the reaction AlCl2* → AlCl* + Cl* on Mo(110) was studied in rev-vdW-DF2, where its aluminum-chlorine distance in the activated complex (bond being broken) equals 2.44 Å, its absolute value of the transition-state imaginary frequency, frozen slab equals 21 cm-1, its net Bader charge of the adsorbate at the transition state equals -0.36 e and its ZPVE correction to the forward barrier height equals -0.01 eV.